First-principles data

r2SCAN+rVV10 gives a free-standing (001) film of 6 cation layers cut from polar orthorhombic (Pca21) HfO2 (polar axis c, with 2 HF taken up on each face per 26 Å² cell, faces named by its polarization as cut) (remark: not checked against measurements) a bulk energy of the parent phase with respect to monoclinic P21/c bulk of 44.8 meV per cation.
LDA on r2SCAN+rVV10 geometries gives a slab model of the tetragonal Hf$_{0.5}$Zr$_{0.5}$O$_{2}$ (001) surface (P42/nmc, free-standing, 4 cation layers) (bare slab with cations ordered in alternating Hf and Zr planes, Miller indices for a 3.6 × 3.6 × 5.2 Å cell) (remark: not checked against measurements) a bulk energy of the parent phase with respect to monoclinic P21/c bulk of 84.5 meV per cation.
PBEsol on r2SCAN+rVV10 geometries gives a Pca2_1 ZrO$_{2}$ (011) slab in vacuum (12 cation layers) (polar axis ∥ c, adsorbate-free, P+ and P− faces refer to the as-cut slab) (remark: not checked against measurements) a bulk energy of the parent phase with respect to monoclinic P21/c bulk of 52.3 meV per cation.